DFT results

Task: estimate the PBEsol ΔSCF on HSE06+D3(BJ) geometries result for a W atom (bonded to 5 S at 2.37 to 2.41 Å; 2.4 Å from the defect's centre; 3.0 Å into the monolayer WS2 from the other interface) at an S vacancy (charge -1; spin moment 1 μB; 1.5 Å into the monolayer WS2 from the interface) in a stack of monolayer WS2 capped with amorphous HfO2 (remark: atoms' shifts narrowly missed their lab check; one small model of the interface; the mean of any spin-split line).
Answer: W 4f BE shift vs. the same atom without the defect -0.80 eV

Q: What does PBEsol ΔSCF on r2SCAN geometries give for a W atom (bonded to 2 O at 2.08 to 2.11 Å and 8 W at 2.74 to 3.40 Å; 2.4 Å from the defect's centre; in the electrode's outer plane that the polarization points towards) at an O vacancy (2.1 Å into the orthorhombic Hf0.5Zr0.5O2 from the electrode's outer plane that the polarization points towards) in a stack of orthorhombic Hf0.5Zr0.5O2 between W(001) electrodes with 6.0 more O per nm² (remark: atoms' shifts narrowly missed their lab check; one small model of the interface; the stack has a lower, rebuilt form)?
A: The W 4f BE shift vs. the same atom without the defect is -0.18 eV, the W 4f binding-energy shift excluding final-state screening, vs. the same atom with no defect is -0.17 eV and the final-state contribution to the W 4f core-level shift relative to the same atom without the defect is -0.01 eV.

Task: estimate the r2SCAN ΔSCF on HSE06+D3(BJ) geometries result for a W atom (bonded to 5 Se at 2.50 to 2.52 Å; 2.6 Å from the defect's centre; 3.1 Å into the monolayer WSe2 from the other interface) at a Se vacancy (charge -1; spin moment 1 μB; 1.6 Å into the monolayer WSe2 from the interface) in a stack of amorphous HfO2 on monolayer WSe2 (remark: atoms' shifts narrowly missed their lab check; one small model of the interface; the mean of any spin-split line).
Answer: W 4f BE shift vs. the same atom without the defect -0.70 eV

Task: estimate the LAK ΔSCF on r2SCAN geometries result for a W atom (bonded to 10 W at 2.64 to 3.15 Å and 1 Hf at 3.18 Å; 3.8 Å from the defect's centre; in the electrode's outer plane) at C on O's site (1.4 Å outside the electrode's outer plane) in a stack of m-HfO2(010) between W(110) electrodes (remark: atoms' shifts narrowly missed their lab check; one small model of the interface; atoms move off their sites).
Answer: W 4f BE shift vs. the same atom without the defect -0.51 eV